Calculated properties

NH2 adsorbed on amorphous SiO2 with 2.1 OSiMe3 and 2.1 OH per nm² (coverage 0.69 per nm², reacted: its N on 1 Si, CH3 came loose from the slab, and in the surface 1 Si-C bond opened) was studied in rev-vdW-DF2//r2SCAN+rVV10 (remark: not checked against measurements; one small patch, and a learned potential made the glass; the surface is metastable, as it has a lower form; other products may be lower), where its reactive adsorption energy from the gas (negative if exothermic) equals -0.93 eV.
HCOOH adsorbed on Si(100)-(2×1), with one Cl on each dimer atom (coverage 0.85 per nm², reacted: 1 of its O on 1 Si, its C on 1 Si, inserted into a surface bond, and in the surface 1 Si-Si bond opened) was studied in ωB97M-V//r2SCAN+rVV10 (remark: not checked against measurements; other products may be lower), where its reactive adsorption energy from the gas (negative if exothermic) equals -0.58 eV.
HI adsorbed on amorphous Al2O3 with 7.2 OH per nm² (coverage 0.90 per nm², reacted: split into I (unbound) and H (on O), 1 I-H bond opened) was studied in rev-vdW-DF2//r2SCAN+rVV10 (remark: not checked against measurements; one small patch, and a learned potential made the glass; the surface is metastable, as it has a lower form; other products may be lower), where its reactive adsorption energy from the gas (negative if exothermic) equals -1.19 eV.
BCl3 on the bare AlN(10-10) surface (coverage 1.08 per nm², reacted: split into BCl2 (on Al and N) and Cl (on Al), 1 B-Cl bond opened) was studied in HSE06-D3//r2SCAN+rVV10 (remark: not checked against measurements; other products may be lower), where its reactive adsorption energy from the gas (negative if exothermic) equals -4.14 eV.
DMAS on bare Co(0001) (coverage 1.19 per nm², reacted: split into SiC2H8N (on Co) and H (on Co), 1 Si-H bond opened) was studied in vdW-DF2 (remark: the same calculation in r2SCAN+rVV10 missed its lab check; other products may be lower), where its reactive adsorption energy from the gas (negative if exothermic) equals -1.07 eV.
AlMe2(OiPr) adsorbed on bare Ni(111) (coverage 1.20 per nm², reacted: split into AlC4H10O (on Ni) and CH3 (on Ni), 1 Al-C bond opened) was studied in vdW-DF2 (remark: the same calculation in r2SCAN+rVV10 missed its lab check; counts from the monomer, though the vapour can be largely dimers; other products may be lower), where its reactive adsorption energy from the gas (negative if exothermic) equals -0.98 eV.
Within r2SCAN+rVV10, SiH2(NEt2)2 adsorbed on hydroxylated anatase TiO2(001), with 4.7 terminal OH per nm² (coverage 0.39 per nm², reacted: its Si on 1 O, rearranged, and in the adsorbate 1 Si-H bond opened and 1 N-H bond formed, and in the surface 1 O-H bond opened and 1 O-H bond formed) (remark: not checked against measurements; electrons probably enter the slab's conduction band, so it's sensitive to the cell and method; the real surface's reconstruction is left out; other products may be lower) is found to have a reactive adsorption energy from the gas (negative if exothermic) of -1.90 eV.
Within rev-vdW-DF2//r2SCAN+rVV10, trifluoroacetylacetone (enol) adsorbed on hydroxylated monoclinic ZrO2(-111), with 4.5 bridging OH per nm² (coverage 0.75 per nm², reacted: split into C5H4O2F3 (on Zr) and H (on O), 1 O-H bond opened) (remark: not checked against measurements; other products may be lower) is found to have a reactive adsorption energy from the gas (negative if exothermic) of -1.51 eV.
HBr adsorbed on β-Si3N4(0001) with 6.0 NH2 and 6.0 NH per nm² (coverage 0.67 per nm², reacted: split into Br (unbound) and H (on N), 1 Br-H bond opened) was studied in r2SCAN+rVV10 (remark: not checked against measurements; other products may be lower), where its reactive adsorption energy from the gas (negative if exothermic) equals -1.22 eV.
Si2Cl6 adsorption complex on hydroxylated wz-ZnO(10-10) (3.0 terminal OH/nm², 3.0 bridging OH/nm², 3.0 H2O/nm²) (coverage 0.75 per nm², reacted: split into Si2Cl5 (on O) and Cl (unbound), 1 Si-Cl bond opened) was studied in RPBE-D3//r2SCAN+rVV10 (remark: not checked against measurements; other products may be lower), where its reactive adsorption energy from the gas (negative if exothermic) equals -1.70 eV.
Within HSE06-D3//r2SCAN+rVV10, acetylacetone (enol) adsorbed on Si0.5Ge0.5(100)-(2×1), with one H on each dimer atom (coverage 0.82 per nm², reacted: C5H9O2 (with H from the surface, on Si), 1 O-H bond opened and 1 O-H bond formed) (remark: not checked against measurements; one random arrangement of the alloy; other products may be lower) is found to have a reactive adsorption energy from the gas (negative if exothermic) of -1.33 eV.
Within rev-vdW-DF2, SiH2(ads) on clean Ir(111) (coverage 0.98 per nm², reacted: split into SiH (on Ir) and H (on Ir), 1 Si-H bond opened) (remark: the same calculation in r2SCAN+rVV10 missed its lab check) is found to have a reactive adsorption energy from the gas (negative if exothermic) of -4.97 eV.